First-principles data

zincblende Ge0.5Si0.5 (F-43m, no. 216) | HSE06+D3 | volume: 20.7 Å³/atom
CdZnSn2GeTe5 (R3m) | r2SCAN | volume: 31.6 Å³/atom
rhombohedral Cu12MgAl3S15Cl (R3m, no. 160) | r2SCAN | volume: 18.2 Å³/atom
tetragonal Mg6GeSb (P4/nmm, no. 129) | vdW-DF-cx | volume: 24.0 Å³/atom
trigonal RuPt2P6 (P-31m, no. 162) | r2SCAN | volume: 16.0 Å³/atom
hexagonal HfNb4O8 (P6_3/mmc, no. 194) | HSE06 | volume: 12.0 Å³/atom
orthorhombic CaDy2Ta2WN6 (Pnma, no. 62) | r2SCAN | volume: 12.3 Å³/atom
rhombohedral Ir5Si3 (R-3m, no. 166) | r2SCAN | volume: 14.3 Å³/atom